Computed values

According to DFT-PBEsol, Mn/Cu(110) (single adatom, 3% biaxial compression) (remark: the same calculation in r2SCAN+rVV10 missed its lab check on metal adatoms) has an adatom adsorption energy, E_ads = E(slab+atom) − E(slab) − E(atom) of -3.382 eV.
At the r2SCAN+rVV10 level, a single W adatom on 3% biaxially tensile-strained Al(111) (remark: this method missed its lab check on metal adatoms; functionals disagree on its spin) shows an adatom adsorption energy, E_ads = E(slab+atom) − E(slab) − E(atom) of -4.151 eV.
According to RPBE, Al/Pt(111) (single adatom, 3% biaxial compression) (remark: the same calculation in r2SCAN+rVV10 missed its lab check on metal adatoms; probably depends on the cell's size) has an adatom adsorption energy, E_ads = E(slab+atom) − E(slab) − E(atom) of -4.328 eV.